Simulation summary

With r²SCAN+rVV10, we obtain for Na<sub>2</sub>SbAsSe<sub>4</sub> (C2, No. 5) a mean atomic volume of 26 Å^3/atom.
With r²SCAN+rVV10, we obtain for RbAuTe (Pmma) a pressure dependence of the mean index of refraction d⟨n⟩/dP of 94.54 10⁻³ per GPa, a stress-optical constant C<sub>max</sub> of 235.23 per TPa, a maximum acousto-optic figure of merit M<sub>2</sub> for longitudinal waves of 2051.87 10⁻¹⁵ s³/kg and a maximum Brillouin figure of merit n⁷p²/(ρv) of 9169 10⁻⁹ m² s/kg.
Calculations on Nb4NiP (P4/nbm) with r2SCAN yield a total magnetic moment per atom of 0.0 μ_B/atom.
Calculations on YB<sub>3</sub>O<sub>6</sub> (C2/c, No. 15) with r²SCAN+rVV10 (remark: without LO-TO splitting) yield a highest phonon wavenumber at q = 0 (without LO–TO splitting) of 1465 1/cm.
Calculations on Ba<sub>2</sub>Hg<sub>2</sub>Zn (Immm, No. 71) with r²SCAN+rVV10 yield a total magnetic moment per atom of 0.0 μ_B/atom.
With r²SCAN+rVV10, we obtain for In4Sn (R-3m) a ρ of 7.37 g/cc, a cohesive energy of 2.77 eV atom⁻¹ and an electronic density of states at the Fermi level N(E<sub>F</sub>) of 0.47 per eV per atom.
Calculations on ThMn<sub>2</sub>Al<sub>5</sub> (Immm, No. 71) with r2SCAN yield a mean atomic volume of 18 Å^3/atom.
Calculations on Sr2CdP2 (Pmmn) with DD-r²SCANH with spin-orbit coupling yield a computed energy gap of 1.6 eV.
Calculations on Tl<sub>3</sub>NbO<sub>4</sub> (P321, No. 150) with r2SCAN yield a total magnetic moment per atom of 0.0 μ_B/atom.
With r2SCAN, we obtain for LiTi<sub>2</sub>NbIn<sub>2</sub> (P4/mmm, No. 123) a mean atomic volume of 18 Å^3/atom.
With r2SCAN, we obtain for HfMoSi (P-62m, No. 189) a ρ of 10.18 g/cc, a formation energy with respect to competing phases of 81 meV per atom, a cohesive energy of 6.21 eV atom⁻¹ and an electronic density of states at the Fermi level N(E<sub>F</sub>) of 0.79 per eV per atom.
With r²SCAN+rVV10, averaged at 300 K, we obtain for InSeBr (P3m1, No. 156) a direction-averaged hole mass of 2.52 m0.